Calculated properties

r2SCAN run on Ga2Sr5 (space group Ibam) finished: 4d-projected local density of states at the Fermi level per eV per strontium atom = 0.097, 4s-projected local density of states at the Fermi level per eV per gallium atom = 0.002, 4p-projected local density of states at the Fermi level per eV per gallium atom = 0.25
r²SCAN+rVV10 run on CsAgPuCl5 (space group C2/c) finished: Pu local moment = 4.70 Bohr magnetons